DFT results

- He + Ta system (two neutral atoms in free space), lowest-energy state found, zero impact parameter, as a function of c.m. collision energy: scalar-relativistic Hartree-Fock (remark: not checked against measurements; lacks spin-orbit coupling, which matters here) r_min(E = 1 eV) 1.736 Å, r_min(E = 3 eV) 1.457 Å, r_min(E = 10 eV) 1.186 Å, r_min(E = 30 eV) 0.934 Å, r_min(E = 100 eV) 0.668 Å
- Mo in Im-3m, no. 229, freestanding 0.73 nm (111) film, slab of 8 atomic layers, ordered H adlayer (5.8 atoms/nm²) on the top surface, 300 K, transport along [10-1]: DFT (r2SCAN) (remark: not checked against measurements) ballistic conductance normalised to width 4.81 G₀/nm, specific ballistic conductance G_b/A 0.512 ×10¹⁵ S/m², per-area ballistic conductance ratio (G/A)/(G/A)_bulk 0.445, conductivity normalised by its bulk value at the same constant τ 0.126, ballistic conductance relative to the clean film along the same crystal direction 0.666
- hydroxylated monoclinic ZrO2(001), with 7.5 bridging OH per nm², Mo atom (in ClMoO2; bonded to 2 O and Cl, and to 3 O of the surface) of the adsorbed product of the step O-H* + MoO2Cl2 → O-MoO2Cl* + HCl, coverage 0.93 per nm²: HSE06 ΔSCF on r²SCAN+rVV10 geometries (remark: its lab check passed, but had no case like this; its calibration, in a metal, may not carry over; the product may have lower forms; less sure, as electrons probably drifted into a level that the hole pulls down; functionals disagree widely; less sure for a transition metal in a compound) Mo 3d5/2 core ionization energy (relative to the vacuum level of the surface with no adsorbate, calibrated using one experimental peak) 238.27 eV
- CoSi2 in Fm-3m, no. 225, substitutional Li impurity at the Si site, Δμ_i ≤ 0 and vacancy E_f ≥ 0 as the only bounds on the rich limits, no limits from other compounds: PBEsol on r²SCAN geometries (remark: not checked against measurements) dissolution energy of Li from bulk Li (Co-rich) 0.83 eV, dissolution energy of Li from bulk Li (Si-rich) 1.70 eV
- clean Ru(0001), reaction Ru(EtCp)2 → C14H17Ru* + H* (by C-H scission; Ru(EtCp)2 = bis(ethylcyclopentadienyl)ruthenium) at a full inhibitor layer of diethyl sulfide (bound by Et2S → C2H5S* + C2H5*; 2.5 per nm²), less one molecule per cell,, cell footprint 1.57 nm²: r²SCAN+rVV10 (remark: not checked against measurements; the inhibitors move aside, over an unknown barrier) energy change of reaction from isolated reactants to adsorbed products -0.90 eV
- XeF2/a-Al2O3 with 7.2 surface OH groups per nm², molecularly adsorbed at 0.90 per nm²: r²SCAN+rVV10 (remark: one small patch, and a learned potential made the glass; the surface is metastable, as it has a lower form; at best metastable, as a reacted form is lower in r2SCAN+rVV10) net QTAIM charge of the adsorbate -0.04 e, adsorption-induced vacuum level shift -0.40 eV
- alpha-quartz SiO2, defect pair of a substitutional Zr impurity at the Si site and an O vacancy defect, charge 0, atom: Zr with 3 O at 1.92 to 1.94 Å, part of the defect: HSE06 ΔSCF on r²SCAN geometries (remark: such values missed their lab check, which had only other elements) Zr 3d core-level shift with respect to Zr_Si in the 0 charge state -0.24 eV
- single-atom Au adsorbate on the Se face of unsupported Janus 2H MoSSe monolayer: dielectric-dependent range-separated hybrid r²SCAN (remark: such values missed their lab check) (+1/0) level relative to the valence band maximum 0.51 eV, (+1/0) level's depth below the conduction band minimum 2.08 eV, ε(+1/0) − E_vac -5.82 eV, (0/-1) level relative to the valence band maximum 1.93 eV, (0/-1) level's depth below the conduction band minimum 0.67 eV, ε(0/-1) − E_vac -4.41 eV
- O + Te system (two neutral atoms in free space), lowest-energy state found, zero impact parameter, as a function of c.m. collision energy: scalar-relativistic LDA (remark: not checked against measurements) r_min(E = 1000 eV) 0.4713 Å, r_min(E = 3000 eV) 0.3048 Å
- amorphous 1:1:4 indium-gallium-zinc oxide, O atom (bonded to 1 Ga and 3 Zn at 1.97 to 2.05 Å), undefected host, quenched structure no. 2: DFT (r2SCAN) (remark: such values missed their lab check; a learned potential made the glass) nuclear quadrupole coupling constant C_Q of ¹⁷O -2.16 MHz, EFG tensor asymmetry 0.41
- amorphous 5:1:6 indium-gallium-zinc oxide, O atom (bonded to 1 In, 1 Ga and 1 Zn; 2.83 Å from the defect) at an O vacancy holding one H (charge +1; as H on metal; the missing O was bonded to 1 In, 1 Ga and 2 Zn; nearest metals Ga at 1.8 Å, Zn at 2.0 Å, In at 2.1 Å, Zn at 2.7 Å and Zn at 3.0 Å): LAK on r²SCAN geometries (remark: such values missed their lab check; a learned potential made the glass) nuclear quadrupole coupling constant C_Q of ¹⁷O 4.55 MHz
- interstitial H in a-InGaZnO4 cooled at a rate of 3 K ps⁻¹: DFT (r2SCAN) (remark: a learned potential made the glass; not checked against measurements; some of its traps are shallow in r2SCAN, and may ionise in a larger cell) standard deviation across sites of the energy of a hydroxyl next to two trapped electrons relative to the hydride in charge state -1 0.30 eV